Calculated properties

Formula; Space group; Case; Method; Remark; Result
cubic Mo; Im-3m, no. 229; isolated [100] nanowire with a diameter of 1.69 nm, made, 45-atom repeat unit; PBEsol on rescaled r2SCAN geometries; -; density of states at the Fermi level 0.957 states/(eV atom)
(011)-oriented orthorhombic PtSi surface; Pnma, no. 62; outer planes as cut: Pt2/Pt2/Si2/Si2 at depths of 0.0/0.4/1.2/2.2 Å, axes: 5.7 × 3.6 × 6.0 Å; rev-vdW-DF2; not checked against measurements; "surface energy (at mid-range chemical potentials) 1.85 J/m2; surface energy (Si-poor limit) 1.64 J/m2; surface energy (Si-rich limit) 2.07 J/m2"